Calculated properties

[LDA] rock-salt indium phosphide (Fm-3m), Te_P, 1 in every 27 substituted (remark: doubtful: it includes the strain energy of another functional's geometry): ΔE_sub = -0.20 eV
[r2SCAN] CuIn (C2/m), Ge substituting for In (next to 6 Cu and 6 In), 1 in 15: ΔE_sub = 0.49 eV
[PBEsol] SnTl2MgS4 (I-42m), Ge_Sn, 1 in every 4 substituted: ΔE_sub = -0.02 eV
[SCAN+rVV10] Hg3Cd3S4Se2 (P3m1), I_Se (next to 4 Cd), 1 in every 6 substituted (remark: doubtful: it includes the strain energy of another functional's geometry): ΔE_sub = 0.57 eV